DFT (PBEsol) gives In on the Pd site (InPd) in L11 PdAg (#166) (1 of 16 replaced) (remark: doubtful) an energy of substitution of -1.1 eV.
HSE03+SOC predicts that Cd2ZnS2Te(11-20) (#156) (10.4 Å thin film) has an E_vac − E_VBM of 5.5 eV.
HSE06 hybrid DFT predicts that CdSe(001) (#136) (8.6 Å thin film) has a specific surface energy of 0.3 J m-2.
HSE06 hybrid DFT predicts that Ca3MgIn4(110) (#123) (7.9 Å thin film) (remark: doubtful: the cell's symmetry or starting geometry may have kept it from a lower structure) has a work function φ of 3.5 eV.
HSE06 hybrid DFT predicts that Sc2AsPO6 (#160) has a bulk modulus K of 95 GPa.
DFT-LDA predicts that Bi4Sb2S2Te7 (#1) (remark: doubtful: the gap is so narrow that the bands may be inverted) has a CBM effective mass of 0.12 m_0.
DFT-LDA gives Hf2ZrTiN4(010) (#12) (7.9 Å thin film) (remark: doubtful: it includes the strain energy of another functional's geometry) a specific surface energy of 3.4 J m-2.
HISS gives a (010) surface slab of BiSb3Te6 (approximately 8 Å thick, indexed in the ordered unit cell, with Se on the outermost Te sites) an E_vac − E_VBM of 5.4 eV.
r2SCAN meta-GGA predicts that a neutral vacant Ni site (VNi) in ScIrNiIn (#216) (32-atom supercell, referenced to the pure elements) has an E_f of 0.1 eV.
HSE06 hybrid DFT predicts that Y2TaNbN4O2 (#6) has a hole effective mass mh* harmonically averaged over directions of 0.880 m_0, a Voigt–Reuss–Hill shear modulus of 72.85 GPa, an E_Hill of 192.8 GPa, an E_mix (ref. YNbN2O and YTaN2O, both Pmc21) of 0.495 meV per atom, a polycrystalline Poisson's ratio ν (Hill average) of 0.324 and a longitudinal wave velocity of the polycrystalline aggregate of 6.348 km/s.
HSE06 hybrid DFT gives AuAl8(100) (#139) (8.5 Å thin film) a calculated VBM–CBM gap of 0.0 eV.
HSE06 hybrid DFT predicts that neutral antisite Si on the Ge sublattice (SiGe) (site 6 of 8) in ordered Sn0.25Si0.25Ge0.5 (#1) (32 atoms per supercell) has a calculated widest DOS gap near the Fermi level EF of 0.662 eV and a calculated energy gap between occupied and unoccupied states of 0.662 eV.
HSE06 hybrid DFT predicts that ordered Hg0.5Zn0.5S(010) (#33) (7.9 Å thin film) has an average nearest-neighbor distance of 2.340 Å, a geometric slab thickness excluding atomic radii of 6.510 Å and a shortest interatomic distance d_min of 2.258 Å.
PBEsol+DMFT gives Co2FeAl (Fm-3m) a largest paramagnetic-state d-shell local moment at long times of 2.544 Bohr magnetons and a max. instantaneous d moment of 2.761 Bohr magnetons.
DFT (PBEsol) gives BaSrSi (#62) a calculated VBM–CBM gap of 0.0 eV.
r2SCAN+SOC gives MoP (#109) a mean density of states in a window of roughly ±0.2 eV centred on EF of 0.566 states/eV per atom and a mean magnitude of the group velocity on the Fermi surface of 4.190 10⁵ m/s.
DFT (PBEsol) gives Si substituting for P in Fe2P2O7 (C2/m) (1 in 6) (remark: doubtful: the cells may differ in a second way, such as a distortion that only some of them made, so their differences needn't come from the stated change) an energy of substitution of -1.8 eV.
DFT (PBEsol) gives the (100) surface of V5Pd7 (C2/m) (12.2 Å film) a mean density of states in a window of roughly ±0.2 eV centred on EF of 1.180 states/eV per atom.
r2SCAN+rVV10 gives Ca3Cu7MgZn (#166) (remark: doubtful: it includes the strain energy of another functional's geometry) a formation energy per atom of -0.1 eV/atom.
GAM gives Ga on the Ti site (GaTi) in ordered Zr0.5Ti0.5Se2 (#10) (1 of 4 replaced) (remark: doubtful: it includes the strain energy of another functional's geometry) an energy of substitution of 2.1 eV.
HSE06 hybrid DFT gives SbAlTe3(010) (#11) (6.1 Å thin film) a calculated lowest direct band-gap energy E_dir of 1.492 eV.
r2SCAN meta-GGA predicts that MgSc4PdCu2(11-20) (#166) (11.7 Å thin film) has an average nearest-neighbor distance of 2.730 Å, a geometric slab thickness excluding atomic radii of 10.23 Å and a shortest interatomic distance d_min of 2.552 Å.
HSE06+D3(BJ) gives I on the S site (IS) (site 4 of 4) in TaS4 (#15) (1 of 32 replaced) (remark: doubtful: it includes the strain energy of another functional's geometry) an energy of substitution of 0.5 eV.
r2SCAN meta-GGA predicts that VMo (P4/nmm) has a mean density of states in a window of roughly ±0.2 eV centred on EF of 0.745 states/eV per atom and a mean magnitude of the group velocity on the Fermi surface of 5.640 10⁵ m/s.